DFT results

KMnAs in P4/nmm, at 4.5 GPa | GGA-PBEsol | cell length a: 3.761 Å | length of lattice vector c: 8.111 Å | crystal density: 4.890 g/cm^3 | ⟨dNN⟩: 2.596 Å | mean K-site bond distance (CN = 8): 3.263 Å
MoIr₂Co in Ama2 | r²SCAN | cell length a: 4.333 Å | lattice constant b: 9.416 Å | length of lattice vector c: 5.379 Å | crystal density: 16.32 g/cm^3 | ⟨dNN⟩: 2.624 Å | shortest center-to-vertex distance in the Mo coordination polyhedron: 2.604 Å
ordered Ta₀.₅Nb₀.₅W in Fm3̄m | r²SCAN | cell length a: 6.460 Å | crystal density: 15.81 g/cm^3 | ⟨dNN⟩: 2.797 Å
Zr₂AgNi₃In₂ in P4̄m2 | r²SCAN | cell length a: 4.487 Å | length of lattice vector c: 6.509 Å | crystal density: 8.817 g/cm^3 | ⟨dNN⟩: 2.735 Å | shortest center-to-vertex distance in the Ni coordination polyhedron: 2.697 Å | maximum first-shell Ni–neighbour separation r_max: 3.255 Å